{"compound": "hydroxylated monoclinic ZrO2(-111), with 4.5 bridging OH per nm²", "system": "reaction [C2H3O2]* + HfCl4 → Cl* + [C2H3O2]HfCl3* at a full inhibitor layer of acetic acid (bound by AcOH + OH* → C2H3O2* + H2O; 4.5 per nm²), less one molecule per cell,, 1.33 nm² cell", "method": "ωB97M-V//r2SCAN+rVV10", "remark": "not checked against measurements; a higher saddle may lie on the way; an unconfirmed saddle", "transition-state energy referenced to the reactants at infinite separation [eV]": -2.37, "activation barrier relative to the adsorbed state [eV]": 0.23}
{"compound": "TiN (100), bare", "system": "reaction [C7H8N]* + Ru(EtCp)2 → EtCp* + [C7H8N]Ru(EtCp) (Ru(EtCp)2 = bis(ethylcyclopentadienyl)ruthenium) at a full inhibitor layer of p-toluidine (bound by toluidine → C7H8N* + ½ H2; 5.6 per nm²), 1.78 nm² surface unit cell", "method": "rev-vdW-DF2//r2SCAN+rVV10", "remark": "not checked against measurements; a surface atom is drawn up, over an unknown barrier; an inhibitor lifts off the surface, over an unknown barrier; from a constrained structure, not a true saddle; its electronic state is in doubt", "transition-state energy referenced to the reactants at infinite separation [eV]": 8.21, "activation barrier relative to the adsorbed state [eV]": 8.72}
{"compound": "bare ruthenium(0001)", "system": "reaction C2H5S* + H2 → C2H6S + H* at a full inhibitor layer of diethyl sulfide (bound by Et2S → C2H5S* + C2H5*; 2.5 per nm²), 1.57 nm² surface unit cell", "method": "RPBE//r2SCAN+rVV10", "remark": "r2SCAN+rVV10 missed its lab check on layers' densities and losses; the reference surface relaxed to a lower form", "transition-state energy referenced to the reactants at infinite separation [eV]": 1.25, "reaction energy from the separated reactants to the adsorbed products [eV]": 1.20, "ΔE, separated reactants → separated products [eV]": 0.49, "energy of desorption of the volatile product [eV]": -0.71}
{"compound": "bare copper(110)", "system": "reaction HfCl4 → HfCl3* + Cl* at a full inhibitor layer of butanethiol (bound by BuSH → C4H9S* + ½ H2; 5.6 per nm²), less one molecule per cell,, 1.08 nm² surface unit cell", "method": "r2SCAN+rVV10", "remark": "not checked against measurements; the inhibitors move aside, over an unknown barrier; the top may be a constrained point on the way into the layer", "transition-state energy referenced to the reactants at infinite separation [eV]": 0.51, "shift of the transition-state energy by the inhibitor, inhibited less uninhibited surface, each at its best site [eV]": 2.44}
{"compound": "bare molybdenum(110)", "system": "reaction C4H10N* + H2 → BuNH2 + H* at a full inhibitor layer of butylamine (bound by BuNH2 → C4H10N* + ½ H2; 5.9 per nm²), 1.54 nm² surface unit cell", "method": "rev-vdW-DF2//r2SCAN+rVV10", "remark": "r2SCAN+rVV10 missed its lab check on layers' densities and losses; a barrierless path may exist; a higher saddle may lie on the way", "transition-state energy referenced to the reactants at infinite separation [eV]": 0.32, "largest step barrier relative to a minimum on the path [eV]": 1.54}
{"compound": "a-SiO2 slab with 4.1 surface OH per nm²", "system": "reaction O-H* + Ru(EtCp)2 → O-Ru(EtCp)* + EtCpH (Ru(EtCp)2 = bis(ethylcyclopentadienyl)ruthenium) at a full inhibitor layer of (tert-butyl)(dimethylamino)dimethylsilane (bound by SiMe2(tBu)(NMe2) + H* → SiC6H15* + C2H7N; 2.1 per nm²), less one molecule per cell,, 1.45 nm² surface unit cell", "method": "ωB97M-V//r2SCAN+rVV10", "remark": "not checked against measurements; a higher saddle may lie on the way; an unconfirmed saddle; one patch of a glass that a learned potential made; the slab has a lower form", "transition-state energy referenced to the reactants at infinite separation [eV]": 1.56, "activation barrier relative to the adsorbed state [eV]": 2.62}
{"compound": "amorphous MoO3 with 4.1 OH/nm² (model of the native oxide on Mo)", "system": "reaction MoCl5 → MoCl4* + Cl* at a full inhibitor layer of (dimethylamino)trimethylsilane (bound by SiMe3(NMe2) + H* → SiC3H9* + C2H7N; 2.7 per nm²), less one molecule per cell,, 1.46 nm² surface unit cell", "method": "optB88-vdW//r2SCAN+rVV10", "remark": "not checked against measurements; a structure isn't fully relaxed; a surface atom is drawn up, over an unknown barrier; from a constrained structure, not a true saddle; one patch of a glass that a learned potential made", "transition-state energy referenced to the reactants at infinite separation [eV]": -0.10, "activation barrier relative to the adsorbed state [eV]": 1.26, "shift of the transition-state energy by the inhibitor, inhibited less uninhibited surface, each at its best site [eV]": 0.78}
{"compound": "bare tungsten(110)", "system": "reaction MoO2Br2 → MoO2Br* + Br* at a full inhibitor layer of aniline (bound by aniline → C6H6N* + ½ H2; 2.7 per nm²), less one molecule per cell,, 1.48 nm² surface unit cell", "method": "rev-vdW-DF2//r2SCAN+rVV10", "remark": "not checked against measurements", "transition-state energy referenced to the reactants at infinite separation [eV]": -5.05, "activation barrier relative to the adsorbed state [eV]": 0.22, "shift of the transition-state energy by the inhibitor, inhibited less uninhibited surface, each at its best site [eV]": -0.02, "reaction energy from the separated reactants to the adsorbed products [eV]": -5.15}
{"compound": "NH2/H-terminated Si(100)-(2×1) (one of each per dimer, all NH2 on the same side of the dimer row)", "system": "reaction [C4H9S]* + MoO2Cl2 → Cl* + [C4H9S]MoO2Cl at a full inhibitor layer of butanethiol (bound by BuSH + NH2* → C4H9S* + NH3; 3.4 per nm²), 1.18 nm² surface unit cell", "method": "HSE06-D3(BJ)//r2SCAN+rVV10", "remark": "not checked against measurements; an unconfirmed saddle", "transition-state energy referenced to the reactants at infinite separation [eV]": 0.64, "activation barrier relative to the adsorbed state [eV]": 1.15}
{"compound": "Ge(100)-(2×1), with one H on each dimer atom", "system": "reaction Ge-H* + MoOCl4 → Ge-MoOCl3* + HCl, 1.28 nm² cell", "method": "HSE06-D3(BJ)//r2SCAN+rVV10", "remark": "r2SCAN+rVV10 missed its lab check on barriers; its electronic state is in doubt; the path was followed in a higher electronic state", "transition-state energy referenced to the reactants at infinite separation [eV]": -0.27}
{"compound": "hydroxyl-covered (-111) face of monoclinic-phase HfO2 with 2.3 singly coordinated and 2.3 bridging OH species per nm²", "system": "reaction O-H* + MoO2Cl2 → O-MoO2Cl* + HCl at a full inhibitor layer of butanethiol (bound by BuSH + OH* → C4H9S* + H2O; 3.8 per nm²), 1.31 nm² surface unit cell", "method": "ωB97M-V//r2SCAN+rVV10", "remark": "not checked against measurements; from a constrained structure, not a true saddle; the inhibitors move aside, over an unknown barrier; the products lie above the transition state", "transition-state energy referenced to the reactants at infinite separation [eV]": 0.28, "shift of the transition-state energy by the inhibitor, inhibited less uninhibited surface, each at its best site [eV]": 2.02}
{"compound": "clean tetragonal W2N(001) with a β-Mo2N-type structure", "system": "reaction Ru(tmm)(CO)3 → C7H5O3Ru* + H* (by C-H scission, on the surface's metal atoms; Ru(tmm)(CO)3 = tricarbonyl(trimethylenemethane)ruthenium), 1.46 nm² surface unit cell", "method": "r2SCAN+rVV10", "remark": "this method missed its lab check on barriers; the slab has a lower form", "transition-state energy referenced to the reactants at infinite separation [eV]": -4.68}
{"compound": "bare cubic-phase TaN(100) with a distortion", "system": "reaction Mo(C6H6)2 → C12H11Mo* + H* (by C-H scission, on the surface's metal atoms), 1.54 nm² surface unit cell", "method": "rev-vdW-DF2//r2SCAN+rVV10", "remark": "r2SCAN+rVV10 missed its lab check on barriers; a structure isn't fully relaxed; its electronic state is in doubt; the ideal slab's distortion is peculiar to this cell; the saddle may be that of another motion", "transition-state energy referenced to the reactants at infinite separation [eV]": 0.74}
{"compound": "Co native oxide surface model: wurtzite CoO(0001), 5.7 OH/nm², all bridging", "system": "reaction O-H* + SiMe2(NMe2)2 → O-SiMe2(NMe2)* + HNMe2 (SiMe2(NMe2)2 = bis(dimethylamino)dimethylsilane), 1.40 nm² surface unit cell", "method": "HSE06-D3(BJ)//r2SCAN+rVV10", "remark": "r2SCAN+rVV10 missed its lab check on barriers; a lower path may exist", "transition-state energy referenced to the reactants at infinite separation [eV]": 0.29}
{"compound": "bare rhodium(111)", "system": "reaction Ru(EtCp)2 → Ru(EtCp)* + EtCp* (Ru(EtCp)2 = bis(ethylcyclopentadienyl)ruthenium), 0.99 nm² surface unit cell", "method": "optB88-vdW//r2SCAN+rVV10", "remark": "r2SCAN+rVV10 missed its lab check on barriers; a higher saddle may lie on the way; crowded by its periodic images; its electronic state is in doubt; r2SCAN+rVV10's magnetism here may be an artefact", "transition-state energy referenced to the reactants at infinite separation [eV]": -2.14}
{"compound": "amorphous Si3N4 with 4.3 NH2 and 4.3 NH per nm², carrying the product of RuCpEt(CO)2 → RuC9H10O2* (with new covalent bonds)", "system": "reaction Ru(C5H5)Et(CO)2* + H2 → RuH(C5H5)(CO)2* + C2H6, 1.16 nm² surface unit cell", "method": "rev-vdW-DF2//r2SCAN+rVV10", "remark": "not checked against measurements; a higher saddle may lie on the way; an approximate top, which may be no true saddle; its edge-sharing tetrahedra may be unusually reactive; one patch of a glass that a learned potential made; the reference surface relaxed to a lower form; the slab has a lower form", "transition-state energy referenced to the reactants at infinite separation [eV]": 1.79}
{"compound": "(0001) face of 4H-SiC with a single hydrogen atom on every outermost silicon", "system": "reaction Si-H* + MoCl5 → Si-Cl* + MoHCl4, 0.98 nm² surface unit cell", "method": "HSE06-D3(BJ)//r2SCAN+rVV10 with a ωB97M-V cluster correction", "remark": "r2SCAN+rVV10 missed its lab check on barriers; on the hexagonally stacked one of this polytype's two terraces", "transition-state energy referenced to the reactants at infinite separation [eV]": 0.78}